Computed values

Sr2Cu3Ga4Ge (P-4m2), Al substituting for Ge, 1 in 4 | BEEF-vdW | density of states within about 0.4 eV of the Fermi level 0.401 states/eV per atom
Al7Ga2W2 (C2/m), (010) slab, 8.1 Å thick film | HSE06 | calculated band gap 0.0 eV
Ga5As3Sb2 (Cm), neutral Sb vacancy, 30-atom supercell | r2SCAN | mean outward shift of the defect site's first shell of neighbours -0.261 Å | largest shift of a host atom 0.738 Å
Zr2VCN2 (Imm2), (010) surface, 9.0 Å film | PBEsol | mean distance to the nearest neighbour 2.116 Å | distance between the film's outermost nuclei 6.816 Å | shortest distance between two atoms 1.954 Å
NiPd4, (001) film, slab thickness ca. 9 Å, Miller indices {100} in the underlying cubic lattice, Li substitution at the outermost Pd positions | PBEsol | density of states within about 0.2 eV of the Fermi level 0.985 states/eV per atom | spin polarisation near the Fermi level -54.07 % | largest spin moment on one atom 0.596 μB
Au7PdNb (Imm2) | r2SCAN | density 16.82 g/cm³ | mean distance to the nearest neighbour 2.822 Å | lattice constant a 4.015 Å | lattice constant b 8.798 Å | lattice constant c 8.821 Å | mean distance from Pd to its 12 nearest neighbours 2.901 Å
Hf2Pd2Te7Cl (Cm), far pair | MS-PBEl | density of states within about 0.4 eV of the Fermi level 0.391 states/eV per atom
Zn2HgSSe2 (I-4m2), neutral Hg antisite on the Se site, relative to the pure elements, supercell of 30 atoms | vdW-DF3-opt1 (remark: doubtful: it includes the strain energy of another functional's geometry) | formation energy 2.0 eV
Zn5Y2Si (P21/m), Cu substituting for Zn (3-fold site), 1/20 substitution | r2SCAN | substitution energy 0.2 eV
MgSbSe2Br (C2/m), (110) surface, 11.3 Å film | LAK | calculated smallest direct gap 2.108 eV
TaRuCu3Pt (R3m) | MACE-MPA-0 (machine-learned potential) | elastic Debye temperature 273.0 K
Pb5Mg3S7Se (Cm), neutral Se antisite on the Pb site (site 2 of 5), relative to the pure elements, supercell of 48 atoms | PBEsol | formation energy 2.1 eV
Sn2NbS6, neutral Sn vacancy in a sheet, relative to the pure elements, supercell of 36 atoms | r²SCAN+D3(BJ)-ATM | formation energy 3.3 eV
In8N3As5 (I-4m2), Se substituting for As (site 1 of 2), 1/10 substitution | r2SCAN | substitution energy -1.0 eV
HfN (P63/mmc), (11-20) slab, 4.7 Å thick film | CHGNet 0.3.0 (machine-learned potential) | surface energy 1.3 J/m²
In4Se3S (Pm), sheet, layer count 1 | SCAN+rVV10 (remark: doubtful: it includes the strain energy of another functional's geometry) | formation energy -0.6 eV per atom
AuYO (P4/nmm), (100) slab, 7.6 Å thick film | HISS+SOC | ionization energy 4.0 eV
Ni3Pt (R-3m), (10-10) slab, 5.3 Å thick film | r2SCAN | work function 4.8 eV
CoTi6Se2 (P-62m) | PBEsol+DMFT | calculated band gap 0.0 eV
Tl2CaBr4 (C2/m), (100) slab, 12.2 Å thick film | sX-LDA | calculated smallest direct gap 4.077 eV
NaCsSb (I4/mmm) | r²SCAN+rVV10 | volume 41 Å³ per atom
Al4Ag (I4/mmm), (101) slab, 5.7 Å thick film | SevenNet-0 (machine-learned potential) | surface energy 0.7 J/m²
ZrScP2 (P4/mmm) | PET-OMAD-S (machine-learned potential) | bulk modulus 122 GPa
Ti2C (Pnma), (100) slab, 9.9 Å thick film | BEEF-vdW | density of states within about 0.2 eV of the Fermi level 0.925 states/eV per atom